{"formula": "Cs2Pu3O8(SeO3)2", "sg": "P-1", "xc": "r²SCAN+U", "4p orbital population per Se atom (occupied states)": 2.1, "mean energy of the filled selenium 4p states measured from the valence band edge [eV]": -4.88, "2p orbital population per O atom (occupied states)": 4.5, "mean energy of the filled oxygen 2p states measured from the valence band edge [eV]": -2.72}
{"formula": "YMn9Si2", "sg": "I41/amd", "xc": "DFT (r2SCAN)", "Y 4d partial density of states at the Fermi level per eV per Y atom": 0.80, "Mn 3d partial density of states at the Fermi level per eV per Mn atom": 0.58, "Si 3p partial density of states at the Fermi level per eV per Si atom": 0.12}
{"formula": "TlGeClF6", "sg": "P1", "xc": "DFT (r2SCAN)", "4p orbital population per Ge atom (occupied states)": 0.7, "mean energy of the filled germanium 4p states measured from the valence band edge [eV]": -4.45, "3p orbital population per Cl atom (occupied states)": 5.2, "mean energy of the filled chlorine 3p states measured from the valence band edge [eV]": -0.80, "2p orbital population per F atom (occupied states)": 5.6, "mean energy of the filled fluorine 2p states measured from the valence band edge [eV]": -2.54}
{"formula": "Ca3TiNb3N8", "sg": "R-3m", "xc": "DFT (r2SCAN)", "Vzz(Ca) [×10²¹ V/m²]": -3.46, "EFG asymmetry parameter η at the Ca site": 0.09, "absolute value of the nuclear quadrupole coupling constant of calcium [MHz]": 3.41, "position of the highest-frequency peak in the calcium NQR spectrum [MHz]": 0.731, "Vzz(Ti) [×10²¹ V/m²]": -0.28, "EFG asymmetry parameter η at the Ti site": 0.00}
{"formula": "TbCl2F", "sg": "C2/c", "xc": "DFT (r2SCAN)", "Vzz(Cl) [×10²¹ V/m²]": -7.26, "EFG asymmetry parameter η at the Cl site": 0.51, "absolute value of the nuclear quadrupole coupling constant of chlorine [MHz]": 14.3, "position of the highest-frequency peak in the chlorine NQR spectrum [MHz]": 7.48, "Vzz(F) [×10²¹ V/m²]": 5.88, "EFG asymmetry parameter η at the F site": 0.37}
{"formula": "V6CrMn", "sg": "Amm2", "xc": "DFT (r2SCAN)", "nearest-neighbour spacing d(V–V) [angstrom]": 2.51, "distance between the nearest vanadium and chromium atoms [angstrom]": 2.54, "distance between the nearest vanadium and manganese atoms [angstrom]": 2.55}
{"formula": "Ag6Ge2O7", "sg": "P21", "xc": "DFT (r2SCAN)", "4d orbital population per Ag atom (occupied states)": 9.8, "mean energy of the filled silver 4d states measured from the valence band edge [eV]": -2.68, "4s orbital population per Ge atom (occupied states)": 0.5, "mean energy of the filled germanium 4s states measured from the valence band edge [eV]": -8.24, "4p orbital population per Ge atom (occupied states)": 1.0, "mean energy of the filled germanium 4p states measured from the valence band edge [eV]": -5.27}
{"formula": "Sc2Hf3TaN6", "sg": "C2/m", "xc": "DFT (r2SCAN)", "2p orbital population per N atom (occupied states)": 4.2, "occupied N 2p band center relative to the Fermi level [eV]": -5.54}